{"compound": "thermal ALD of Ru on Ru(0001) using RuF5 and CH3CH2OH", "system": "doses: 10 Pa for 2 s then 100 Pa for 10 s, with 5 s purges", "method": "a mean-field microkinetic model on rev-vdW-DF2 (worse than guessing on published processes)", "remark": "this model missed its lab check; no growth of Ru, with solid C favoured; that may be false, as this functional puts deposition too far uphill; a gap in growth may be false, as a full layer can jam in the model", "net Ru loading per cycle at T = 200 °C [atoms/nm²]": 0.00}